Calculated properties

r2SCAN run on LaFeB (P4/nmm, tetragonal) finished: volume = 18.6 Å³ per atom
r2SCAN run on Np2Ir3Ge (P63/mmc, hexagonal) finished: volume = 17.9 Å³ per atom
r2SCAN run on K4BaTa6Si4O26 (Amm2, orthorhombic) finished: volume = 13.5 Å³ per atom
r2SCAN run on EuCu2Al3 (P6/mmm, hexagonal) finished: volume = 17.2 Å³ per atom